First-principles data

r2SCAN+rVV10//rev-vdW-DF2 gives an adlayer of N(CH<sub>3</sub>)<sub>2</sub> on the Si-terminated (110) surface of Mo<sub>5</sub>Si<sub>3</sub> (surface cell area 1.01 nm²) (remark: not checked against measurements; a forced packing, past saturation) a Ē_f per adsorbate (θ = 7.0 nm⁻², zero of energy: CH<sub>4</sub>(g), NH<sub>3</sub>(g), H<sub>2</sub>(g)) of 2.21 eV.
RPBE//rev-vdW-DF2 gives the loss of one H atom from adsorbed CH<sub>3</sub>CHCH<sub>2</sub> to the Co/Si-terminated CoSi(100) surface, leaving CH<sub>3</sub>CHCH* and H* an E<sub>a</sub> from the adsorbed reactant of 1.04 eV and a saddle-point energy with respect to the gaseous reactant of 0.56 eV.